Calculated properties

## gas-phase reaction AsH2(iPr) → AsH + C3H8
CCSD(T)//ωB97M-V results
remark: not checked against measurements; the products need a change of spin
activation enthalpy at 298 K (one step): 200.3 kJ/mol

## gas-phase reaction Zr(NEtMe)(OMe)3 → ZrH(OMe)3 + MeN=CHMe
CCSD(T)//PBE0-D3(BJ) results
remark: not checked against measurements; the saddle lies below the separated products
activation enthalpy at 298 K (one step): 159.7 kJ/mol

## gas-phase reaction Ge(Me-amd)2 + H2O → Ge(OH)(Me-amd) + HMe-amd, Me-amd: N,N'-dimethylacetamidinato
r2SCAN-D4//PBE0-D3(BJ) results
remark: not checked against measurements; the barrier from the reactants' complex may be much higher
activation enthalpy at 298 K (one step, from separated reactants): 46.4 kJ/mol

## gas-phase reaction RuO4 + Si(OH)(NH2)3 → RuO3(OSi(NH2)3)(OH), second reactant: a molecular model of a silanol on nitride; surface modeled: silicon nitride
PW6B95-D3(BJ)//ωB97X-D3(BJ) results
remark: not checked against measurements
activation enthalpy at 298 K (from separated reactants, singlet path): 111.5 kJ/mol

## the gas-phase reaction SiH2(NMe2)2 + NH3 → SiH(NH2)(NMe2)2 + H2
CCSD(T)//PBE0-D3(BJ) results
remark: not checked against measurements; the barrier from the reactants' complex may be much higher
activation enthalpy at 298 K (one step, from separated reactants): 147.2 kJ/mol

## the gas-phase reaction Zr(iPr)4 → ZrH(iPr)3 + propene
PBE0-D3(BJ)//ωB97M-V results
remark: not checked against measurements; the saddle lies below the separated products
activation enthalpy at 298 K (one step): 105.6 kJ/mol

## gas-phase reaction TiH(NMe2)3 → Ti(NMe2)2 + HNMe2
ωB97M-V//PBE0-D3(BJ) results
remark: not checked against measurements; the saddle lies below the separated products; the program warned about an electronic state; the products need a change of spin
activation enthalpy at 298 K (one step): 199.5 kJ/mol
Gibbs energy of activation at 298 K and 1 bar (one step): 195 kJ/mol
Gibbs energy of activation at 500 K and 1 bar (one step): 193 kJ/mol
Gibbs energy of activation at 700 K and 1 bar (one step): 192 kJ/mol

## gas-phase reaction MoHCl3(thf)2 → MoCl2(thf)2 + HCl, thf: tetrahydrofuran
r2SCAN-D4//PBE0-D3(BJ) results
remark: not checked against measurements; the products need a change of spin
activation enthalpy at 298 K (one step): 220.3 kJ/mol